| compound | space group | method | remark | net magnetic moment μ [μ_B/atom] |
|---|---|---|---|---|
| Zn2TiO4 | P4122 | r2SCAN | - | 0.00 |
| CaGdAlO4 | I4mm | r2SCAN | - | 0.00 |
| TaWTcC2N | Pmm2, #25 | r2SCAN | - | 0.00 |
| Cs2Bi4O11 | C2/m, #12 | r2SCAN | - | 0.00 |
| Ho2O3 | C2/m, #12 | r2SCAN | 4f moments left out | 0.00 |
| In4GeTe4 | I-43m | r2SCAN+rVV10 | - | 0.00 |
| Bi2CdZnO4Cl2 | Pm, #6 | r2SCAN+D4 | - | 0.00 |
| Sr2CrRuO8 | I-4m2, #119 | r2SCAN | - | 0.00 |
| Ca5Y4Ge10 | Amm2, #38 | r2SCAN | - | 0.00 |
| MoZn4In8Sn3P16 | P-4m2, #115 | r2SCAN | the magnetic order is undecided | 0.06 |
| NbMo3C3 | Pm-3m, #221 | r2SCAN | - | 0.00 |
| CsHf20HTe8 | Pmm2, #25 | r2SCAN+rVV10 | - | 0.00 |
| LuAgSe2 | Pnma, #62 | r2SCAN | - | 0.00 |
| Sr4GeN4 | C2/c, #15 | r2SCANh | - | 0.00 |
| Ni9OsPt2 | C2/m, #12 | r2SCAN | - | 0.63 |
| Y2ScSi2 | P4/mbm | PBEsol | - | 0.00 |
| Pd15Se2 | P-4m2, #115 | r2SCAN | the magnetic order is undecided | 0.21 |
| Ga2AlN3 | I-4m2, #119 | r2SCAN | - | 0.00 |
| ThRu2P2 | Pnma, #62 | r2SCAN | - | 0.00 |
| LaSn | Pnma, #62 | r2SCAN | - | 0.00 |
| Ta3RhGe2C | Fd-3m | r2SCAN | - | 0.00 |
| Ni3PtN | Pm-3m, #221 | PBEsol | - | 0.00 |
| MgZrN2 | R-3m, #166 | r2SCANh | - | 0.00 |
| ZnBe4Te5 | I-4, #82 | r2SCAN+rVV10 | - | 0.00 |